Computed values

According to PBE, cubic SrTiO3 [Pm-3m] (-1.2% biaxial strain in the (110) plane) has an E_strain of 4.235 meV/atom and an average of the two in-plane principal stresses (tension taken as positive) of -4.446 GPa.
According to Stillinger-Weber (force field), ordered Hg₀.₅Zn₀.₅S [P6₃mc, No. 186] (+1.6% uniaxial strain along [11-20]) has an E_strain of 1.521 meV/atom and a uniaxial stress (tension positive) of 1.375 GPa.
At the MACE-MPA-0 (machine-learned potential) level, hcp platinum (+4.5% biaxial strain in the (0001) plane, other dimensions held) shows an E_strain of 86.98 meV/atom and an average of the two in-plane principal stresses (tension taken as positive) of 17.22 GPa.
According to PBE, Zr2Nb6C3N5 [P3m1] (+3% biaxial strain in the (0001) plane, other dimensions held) (remark: doubtful) has an E_strain of 33.84 meV/atom.
According to MACE-MPA-0+D3(BJ) (machine-learned potential), the magnesium tin oxide MgSn₅O₆ [P4mm, No. 99] (+1.2% biaxial strain in the (001) plane) has an E_strain of 2.189 meV/atom and an average of the two in-plane principal stresses (tension taken as positive) of 1.572 GPa.
At the MACE-MPA-0 (machine-learned potential) level, the titanium tantalum aluminum carbide Ti₃Ta₃Al₂C₄ [P3m1, No. 156] (+1% biaxial strain in the (10-10) plane) shows an E_strain of 3.189 meV/atom and an average of the two in-plane principal stresses (tension taken as positive) of 3.914 GPa.
At the SevenNet-0+D3(BJ) (machine-learned potential) level, ordered InGa₀.₅Al₀.₅O₃ [P6̄m2, No. 187] (+1.5% uniaxial strain along [0001]) shows an E_strain of 1.523 meV/atom and a uniaxial stress (tension positive) of 2.865 GPa.
According to PBE, ordered In₀.₅Ga₀.₂₅Al₀.₂₅N [Cm, No. 8] (-1% uniaxial strain along [100]) has an E_strain of 0.893 meV/atom and a uniaxial stress (tension positive) of -2.015 GPa.